| Formula | Space group | System | Method | Remark | Result |
|---|---|---|---|---|---|
| Co7Cu | R-3m, rhombohedral | - | DFT (LDA) | - | density of electronic states g(E) within roughly 0.4 eV on either side of the Fermi level 1.176 states/eV per atom; degree of spin polarisation around E_F -53.38 %; maximum site-projected spin moment 1.597 μB |
| YSc2Pd4Zn | R-3m, rhombohedral | Ga replacing Zn (Ga_Zn), 1 in 4 | DFT-r2SCAN | - | density of electronic states g(E) within roughly 0.4 eV on either side of the Fermi level 0.594 states/eV per atom |
| Ru2B3 | P63/mmc, hexagonal | - | optB86b-vdW | - | density of electronic states g(E) within roughly 0.4 eV on either side of the Fermi level 0.220 states/eV per atom |
| TiCoNiZn | F-43m, cubic | - | MS-PBEl | - | density of electronic states g(E) within roughly 0.4 eV on either side of the Fermi level 0.728 states/eV per atom |
| MgNi3 | P-4m2, tetragonal | Pd replacing Ni (Pd_Ni) (12-fold site), 11.1% Pd | DFT (LDA) | - | density of electronic states g(E) within roughly 0.4 eV on either side of the Fermi level 1.155 states/eV per atom |
| Sn2Ge3 | C2/m | Sb substituting for Ge (site 2 of 3), 1 in 18 | DFT-r2SCAN | - | density of electronic states g(E) within roughly 0.4 eV on either side of the Fermi level 0.171 states/eV per atom |
| Ta2NbVN4 | Pmm2, orthorhombic | neutral Nb-on-vanadium antisite defect (Nb_V), 32-atom cell | DFT-HSE06 | - | density of electronic states g(E) within roughly 0.4 eV on either side of the Fermi level 0.041 states/eV per atom |
| rock-salt hafnium(III) nitride | Fm-3m, cubic | - | HISS | - | density of electronic states g(E) within roughly 0.4 eV on either side of the Fermi level 0.240 states/eV per atom |
| Sc2AsO | R-3m, rhombohedral | Si replacing As (Si_As), 1 in 7 | DFT-r2SCAN | - | density of electronic states g(E) within roughly 0.4 eV on either side of the Fermi level 0.363 states/eV per atom |
| HfRuSi | Pnma, orthorhombic | - | DFT-HSE06 | - | density of electronic states g(E) within roughly 0.4 eV on either side of the Fermi level 0.191 states/eV per atom |
| MgNi4Ga3 | R-3m | - | DFT-r2SCAN | - | density of electronic states g(E) within roughly 0.4 eV on either side of the Fermi level 0.464 states/eV per atom |
| Ti2MoGa2 | P4/mbm, tetragonal | Zn replacing Ga (Zn_Ga), 1 in 12 | DFT-HSE06 | - | density of electronic states g(E) within roughly 0.4 eV on either side of the Fermi level 0.513 states/eV per atom |
| HfMnIrRh | F-43m, cubic | neutral Mn-on-Rh antisite defect (Mn_Rh), 32-atom cell | DFT-PBEsol | - | density of electronic states g(E) within roughly 0.4 eV on either side of the Fermi level 0.515 states/eV per atom; degree of spin polarisation around E_F 26.95 %; total magnetization of the cell 38.17 μB; maximum site-projected spin moment 3.857 μB |
| W3Mo4 | I4/mmm, tetragonal | neutral Mo vacancy (V_Mo) (site 1 of 2), 35-atom cell | DFT-r2SCAN | - | density of electronic states g(E) within roughly 0.4 eV on either side of the Fermi level 0.532 states/eV per atom |
| Ag3Cu4 | I4mm | Zn substituting for Cu (site 2 of 4), 25% Zn | DFT-r2SCAN | - | density of electronic states g(E) within roughly 0.4 eV on either side of the Fermi level 0.284 states/eV per atom |
| MgScCu2 | Fm-3m, cubic | Sn replacing Mg (Sn_Mg), 1 in 8 | r²SCAN+D3(BJ) | - | density of electronic states g(E) within roughly 0.4 eV on either side of the Fermi level 0.526 states/eV per atom |
| Mo2WPt12 | I4/m, tetragonal | - | DFT-r2SCAN | - | density of electronic states g(E) within roughly 0.4 eV on either side of the Fermi level 0.834 states/eV per atom; energy of mixing ΔE_mix (reference states: MoPt4 and WPt4, both in space group I4/m) -0.245 meV per atom |
| Hf3S4Te2 | P3m1, trigonal | Zr replacing Hf (Zr_Hf) (site 2 of 3), 1 in 12 | HSE06+D3(BJ) | - | density of electronic states g(E) within roughly 0.4 eV on either side of the Fermi level 0.147 states/eV per atom |
| Y2ZrP3 | I4/mmm | neutral P interstitial, 30-atom cell | DFT-PBEsol | - | density of electronic states g(E) within roughly 0.4 eV on either side of the Fermi level 0.264 states/eV per atom |
| Ca2Nb3O8 | C2/m | neutral Nb vacancy (site 2 of 2), 26-atom cell | DFT-PBEsol | doubtful: a missing or small moment may come from starting with too little spin, or none | density of electronic states g(E) within roughly 0.4 eV on either side of the Fermi level 0.112 states/eV per atom |
| Ba3Cu4Sb4 | P-1 | - | DFT-r2SCAN | - | density of electronic states g(E) within roughly 0.4 eV on either side of the Fermi level 0.221 states/eV per atom |
| Ta5NbN3 | R3 | neutral Nb vacancy, 36-atom cell | DFT-HSE06 | - | density of electronic states g(E) within roughly 0.4 eV on either side of the Fermi level 0.328 states/eV per atom |
| Co2Ag2Cu | R3m | neutral Co-on-Ag antisite (next to 6 Ag, 3 Co and 3 Cu), 35-atom cell | DFT-PBEsol | - | density of electronic states g(E) within roughly 0.4 eV on either side of the Fermi level 0.960 states/eV per atom; degree of spin polarisation around E_F -68.82 %; total magnetization of the cell 25.05 μB; maximum site-projected spin moment 1.803 μB |
| NbVMo2 | Fm-3m, cubic | neutral Mo-on-Nb antisite defect (Mo_Nb), 32-atom cell | DFT-r2SCAN | - | density of electronic states g(E) within roughly 0.4 eV on either side of the Fermi level 0.692 states/eV per atom |